{"compound": "Mg₃SSe₂", "space_group": "P3m1, no. 156", "method": "r²SCAN", "effective mass of electrons [m_0]": 0.24}
{"compound": "KRbNaInF₆", "space_group": "F4̄3m, no. 216", "method": "r2SCAN+D3(BJ)", "remark": "doubtful: it includes the strain energy of another functional's geometry", "E_f [eV/atom]": -3.03}